{"formula": "amorphous HfO2 surface at a coverage of 6.7 OH per nm²", "case": "surface O atom (bonded to H and Hf, and to Ga of the adsorbate; donating an H bond to O; 1.3 Å below the adsorbate-free surface's top heavy atom) beside intact adsorbed GaEt3, coverage 0.84 per nm²", "xc": "r2SCAN ΔSCF on r2SCAN+rVV10 geometries", "remark": "its lab check passed, but had no case like this; one small patch, and a learned potential made the glass", "O 1s core ionization energy (relative to the vacuum level of the surface with no adsorbate, calibrated using one experimental peak) [eV]": 535.63, "EB(O 1s) − EB(substrate O 1s) [eV]": 1.28, "initial-state part of BE(O 1s) − BE(substrate O 1s) [eV]": 0.49, "O 1s final-state shift vs. the substrate line [eV]": 0.79}
{"formula": "amorphous SiO2 surface at a coverage of 4.1 OH per nm²", "case": "O atom (in a molecule with no bond to the surface; bonded to C and Si; accepting an H bond from O; one of 2 alike) of intact adsorbed Si(nPr)(OMe)3, coverage 0.69 per nm²", "xc": "r2SCAN ΔSCF on r2SCAN+rVV10 geometries", "remark": "its lab check passed, but had no case like this; one small patch, and a learned potential made the glass; the surface is metastable, as it has a lower form", "O 1s core ionization energy (relative to the vacuum level of the surface with no adsorbate, calibrated using one experimental peak) [eV]": 538.12, "EB(O 1s) − EB(substrate O 1s) [eV]": -0.09, "initial-state part of BE(O 1s) − BE(substrate O 1s) [eV]": -0.11, "O 1s final-state shift vs. the substrate line [eV]": 0.02}
{"formula": "bare (0001) surface of α-Al2O3", "case": "surface O atom (bonded to 2 Al, and to Si of the adsorbate; 0.4 Å above the adsorbate-free surface's top heavy atom) beside reacted SiMe3(OH) (split into C2H7OSi (on Al and O) and CH3 (on Al)), coverage 0.73 per nm²", "xc": "HSE06 ΔSCF on r2SCAN+rVV10 geometries", "remark": "its lab check passed, but had no case like this; other products may be lower", "O 1s core ionization energy (relative to the vacuum level of the surface with no adsorbate, calibrated using one experimental peak) [eV]": 536.69, "EB(O 1s) − EB(substrate O 1s) [eV]": 1.45}